Formula, Symmetry, Method, Result, experiment
GeO2, P-3m1, r2SCAN+rVV10, crystallographic density D_x 5.38 g/cm³; signed distance to the hull of all other phases (positive above) 192 meV atom⁻¹; atomisation energy per atom 4.96 eV per atom, GeO2 (phase not stated): cohesive energy 5.01 eV per atom (heats of formation); GeO2 (α): density 6.239 g/cm³
Sr7GdMn8Se8O48, P1, r2SCAN+U, crystallographic density D_x 4.83 g/cm³; signed distance to the hull of all other phases (positive above) 91 meV atom⁻¹, -